According to r2SCAN meta-GGA, a near-interfacial C DB (three back bonds to Si) with added H in model 2 of a stack of SiO2 on {0001}-oriented 4H-SiC (0.9 Å inside 4H-SiC from interface 2, SiO2/4H-SiC on the (000-1) C face) (remark: one site in one model; this method missed its lab check) has a C-H bond length (charge state 0) of 1.094 Å, a harmonic C-H stretch wavenumber (charge state 0) of 3065 cm-1, an anharmonic C-H stretch wavenumber (charge state 0) of 2949 cm-1, a harmonic C-D stretch wavenumber (charge state 0) of 2250 cm-1 and an anharmonic C-D stretch wavenumber (charge state 0) of 2188 cm-1.